formula & symmetry & system & method & remark & result \\
\hline
TiAl8 & No. 139 & - & SevenNet-l3i5 (machine-learned potential) & - & average volume per atom 16 Å^3/atom \\
ordered Hf4.5Ti0.5In & No. 123 & Zr(Hf) (site 2 of 4), 1 of 18 replaced & DFT (r2SCAN) & - & cell parameter a 4.413 Å; c-axis lattice parameter 13.24 Å; mean distance between the dopant and its 12 nearest neighbours 3.123 Å; change in average atomic volume 0.191 % \\
BaPb3SeS3 & No. 139 & - & DFT (PBEsol) & doubtful: the cell and its end members may not have kept one structure & mixing energy relative to BaPb3S4 and BaPb3Se4 in the P4/mmm structure 1.384 meV/atom \\
Na2LaSbTe3S & No. 6 & - & hybrid DFT (HSE06) & - & formation energy per atom -1.1 eV atom⁻¹ \\